DFT results

## Hg₂PoF₅ in P4₁2₁2
r²SCAN results
contrast of the reflectance between polarisations at 633 nm: 65 points

## Bi₂InO₆ in P4₂/mnm
r²SCAN results
contrast of the reflectance between polarisations at 633 nm: 1 points
mean ε2 of the transitions between bands from 800 to 2500 nm: 1.4
mean absorption of a small sphere in water from 700 to 1350 nm: 11.7 μm² per μm³
mean absorption of a small sphere in water from 400 to 700 nm: 5.4 μm² per μm³

## CuZnS₂ in R3m
r²SCAN results
contrast of the reflectance between polarisations at 633 nm: 29 points
mean ε2 of the transitions between bands from 800 to 2500 nm: 9.5
mean absorption of a small sphere in water from 700 to 1350 nm: 40.0 μm² per μm³
mean absorption of a small sphere in water from 400 to 700 nm: 8.6 μm² per μm³

## Ba₃Bi₂O in Cmcm
r2SCAN+rVV10 results
contrast of the reflectance between polarisations at 633 nm: 29 points
mean ε2 of the transitions between bands from 800 to 2500 nm: 3.7
mean absorption of a small sphere in water from 700 to 1350 nm: 14.7 μm² per μm³
mean absorption of a small sphere in water from 400 to 700 nm: 18.0 μm² per μm³

## La₂BiO₂ in I4/mmm
r²SCAN results
contrast of the reflectance between polarisations at 633 nm: 24 points
redness a* less yellowness b*: 38

## Ca2YC6 in C2/m
r²SCAN results
contrast of the reflectance between polarisations at 633 nm: 38 points
mean ε2 of the transitions between bands from 800 to 2500 nm: 4.0
mean absorption of a small sphere in water from 700 to 1350 nm: 38.9 μm² per μm³
mean absorption of a small sphere in water from 400 to 700 nm: 7.6 μm² per μm³

## LiCu₂AlS₄ in I4̄
r²SCAN results
contrast of the reflectance between polarisations at 633 nm: 2 points
mean ε2 of the transitions between bands from 800 to 2500 nm: 8.7
mean absorption of a small sphere in water from 700 to 1350 nm: 28.8 μm² per μm³
mean absorption of a small sphere in water from 400 to 700 nm: 10.2 μm² per μm³

## Mo₂C₈O₂NCl₄ in Amm2
r²SCAN results
contrast of the reflectance between polarisations at 633 nm: 57 points

## Y6Bi2O7 in P-4m2
r²SCAN results
contrast of the reflectance between polarisations at 633 nm: 52 points
redness a* less yellowness b*: 36

## Tl₂NbS₂ in P6₃/mmc
r²SCAN results
contrast of the reflectance between polarisations at 633 nm: 42 points

## lanthanum monotelluride (LaTe) in P6̄m2, wavelength: 633, thickness: 10
PBEsol results
contrast of the reflectance between polarisations at 633 nm: 1 points
redness a* less yellowness b*: 6.0

## Rb₃C₆F₂ in R3̄m
r²SCAN results
contrast of the reflectance between polarisations at 633 nm: 79 points
mean ε2 of the transitions between bands from 800 to 2500 nm: 0.3
mean absorption of a small sphere in water from 700 to 1350 nm: 43.8 μm² per μm³
mean absorption of a small sphere in water from 400 to 700 nm: 8.6 μm² per μm³

## half-Heusler MgPtSb
r²SCAN results
contrast of the reflectance between polarisations at 633 nm: 0 points
mean ε2 of the transitions between bands from 800 to 2500 nm: 9.5
mean absorption of a small sphere in water from 700 to 1350 nm: 7.5 μm² per μm³
mean absorption of a small sphere in water from 400 to 700 nm: 25.6 μm² per μm³

## Sr₇Bi₂F₁₀ in I4/mmm
r²SCAN results
contrast of the reflectance between polarisations at 633 nm: 72 points
mean ε2 of the transitions between bands from 800 to 2500 nm: 0.1
mean absorption of a small sphere in water from 700 to 1350 nm: 42.8 μm² per μm³
mean absorption of a small sphere in water from 400 to 700 nm: 3.6 μm² per μm³

## NaCaNb₂O₆ in Pmn2₁
r²SCAN results
contrast of the reflectance between polarisations at 633 nm: 1 points
mean ε2 of the transitions between bands from 800 to 2500 nm: 0.5
mean absorption of a small sphere in water from 700 to 1350 nm: 36.1 μm² per μm³
mean absorption of a small sphere in water from 400 to 700 nm: 1.8 μm² per μm³

## PtAu₂Al₆ in P3̄m1
r²SCAN results
contrast of the reflectance between polarisations at 633 nm: 2 points

## Ta₃NbN₆ in P6₃/mcm
r2SCAN+rVV10 results
contrast of the reflectance between polarisations at 633 nm: 25 points

## Mg₃Ti₃O₂N₄ in P3̄m1
r²SCAN results
contrast of the reflectance between polarisations at 633 nm: 34 points
mean ε2 of the transitions between bands from 800 to 2500 nm: 13.5
mean absorption of a small sphere in water from 700 to 1350 nm: 20.8 μm² per μm³
mean absorption of a small sphere in water from 400 to 700 nm: 14.3 μm² per μm³

## SrNbO₃ in Pnma
r²SCAN results
contrast of the reflectance between polarisations at 633 nm: 6 points

## Na₃In₅F₁₂ in Im3̄, wavelength: 633, thickness: 10
r2SCAN+rVV10 results
contrast of the reflectance between polarisations at 633 nm: 0 points

## SrB₅C in P4mm
r²SCAN results
contrast of the reflectance between polarisations at 633 nm: 5 points
mean ε2 of the transitions between bands from 800 to 2500 nm: 8.9
mean absorption of a small sphere in water from 700 to 1350 nm: 8.6 μm² per μm³
mean absorption of a small sphere in water from 400 to 700 nm: 32.5 μm² per μm³

## MgHf₆N₈ in Fm3̄m
r²SCAN results
contrast of the reflectance between polarisations at 633 nm: 0 points
mean ε2 of the transitions between bands from 800 to 2500 nm: 0.1
mean absorption of a small sphere in water from 700 to 1350 nm: 34.0 μm² per μm³
mean absorption of a small sphere in water from 400 to 700 nm: 6.0 μm² per μm³

## Li₁₆Cu₅Ge₅Te₃ in R3m, wavelength: 633, thickness: 10
r²SCAN results
contrast of the reflectance between polarisations at 633 nm: 12 points
redness a* less yellowness b*: 49

## Ca₃YO₄ in Pm3̄m
r²SCAN results
contrast of the reflectance between polarisations at 633 nm: 0 points
mean ε2 of the transitions between bands from 800 to 2500 nm: 1.0
mean absorption of a small sphere in water from 700 to 1350 nm: 48.1 μm² per μm³
mean absorption of a small sphere in water from 400 to 700 nm: 14.2 μm² per μm³